Calculated properties

We ran r²SCAN on HoRhGe2 (Immm) and found that its plasma energy is 3.3 eV, its root mean square Fermi speed is 0.57 ×10⁶ m/s, its states of both spins at Fermi level is 0.24 per eV per atom, its electron phonon coupling lambda is 0.34, its transport electron phonon coupling is 0.35 and its phonon energy below which half of the transport coupling lies is 12 meV.
We ran r²SCAN on Sc3Zr5N8 (R-3m) and found that its plasma energy is 6.6 eV, its root mean square Fermi speed is 0.85 ×10⁶ m/s, its states of both spins at Fermi level is 0.27 per eV per atom, its electron phonon coupling lambda is 0.61, its transport electron phonon coupling is 0.76 and its phonon energy below which half of the transport coupling lies is 32 meV.
When Ti2ZnC MAX phase is calculated with r²SCAN, the plasma energy (a) is 5.0 eV and the plasma energy (c) is 2.1 eV.
We ran PBEsol with spin–orbit coupling on Ca2Ir2Cu (Immm) and found that its plasma energy is 4.1 eV, its root mean square Fermi speed is 0.55 ×10⁶ m/s, its states of both spins at Fermi level is 0.42 per eV per atom, its electron phonon coupling lambda is 0.27, its transport electron phonon coupling is 0.25 and its phonon energy below which half of the transport coupling lies is 12 meV.
We ran r²SCAN on SrPdIn (Pnma) and found that its plasma energy is 3.8 eV, its root mean square Fermi speed is 0.55 ×10⁶ m/s, its states of both spins at Fermi level is 0.46 per eV per atom, its electron phonon coupling lambda is 0.30, its transport electron phonon coupling is 0.31 and its phonon energy below which half of the transport coupling lies is 10 meV.
We ran r²SCAN on SrNi2Al9 (P6/mmm) and found that its plasma energy is 4.2 eV, its root mean square Fermi speed is 0.64 ×10⁶ m/s, its states of both spins at Fermi level is 0.29 per eV per atom, its electron phonon coupling lambda is 0.34, its transport electron phonon coupling is 0.32 and its phonon energy below which half of the transport coupling lies is 23 meV.
When osmium (P63/mmc) is calculated with PBEsol with spin–orbit coupling, the plasma energy (a) is 7.6 eV and the plasma energy (c) is 9.0 eV.
We ran PBEsol with spin–orbit coupling on Sc4SbTe3 (I4/mmm) and found that its plasma energy is 4.2 eV, its root mean square Fermi speed is 0.52 ×10⁶ m/s, its coupling weighted logarithmic mean phonon energy is 12 meV, its coupling weighted root mean square phonon energy is 16 meV, its lambda times mean square phonon energy is 130 meV² and its phonon energy below which half of lambda lies is 13 meV.
We ran r²SCAN on zirconium digermanide (Cmcm) and found that its plasma energy is 3.6 eV, its root mean square Fermi speed is 0.59 ×10⁶ m/s, its states of both spins at Fermi level is 0.25 per eV per atom, its electron phonon coupling lambda is 0.30, its transport electron phonon coupling is 0.31 and its phonon energy below which half of the transport coupling lies is 21 meV.
When FeNi7 (Fm-3m) is calculated with GGA-PBEsol, the plasma energy (carriers by spin, majority) is 5.2 eV, the states at Fermi level (carriers by spin, majority) is 0.16 per eV per atom, the electron phonon coupling lambda (carriers by spin, majority) is 0.058, the transport electron phonon coupling (carriers by spin, majority) is 0.058, the plasma energy (carriers by spin, minority) is 3.2 eV and the states at Fermi level (carriers by spin, minority) is 1.04 per eV per atom.
When TlBi2 (P6/mmm) is calculated with PBEsol with spin–orbit coupling, the plasma energy is 6.3 eV, the root mean square Fermi speed is 0.96 ×10⁶ m/s, the states of both spins at Fermi level is 0.51 per eV per atom, the electron phonon coupling lambda is 1.56, the transport electron phonon coupling is 1.60 and the phonon energy below which half of the transport coupling lies is 4.3 meV. As measured, it has an electron–phonon coupling constant of 1.6.
When indium monotelluride (Fm-3m) is calculated with r²SCAN, the plasma energy is 6.6 eV, the root mean square Fermi speed is 1.08 ×10⁶ m/s, the coupling weighted logarithmic mean phonon energy is 8.2 meV, the coupling weighted root mean square phonon energy is 9.4 meV, the lambda times mean square phonon energy is 70 meV² and the phonon energy below which half of lambda lies is 9.6 meV.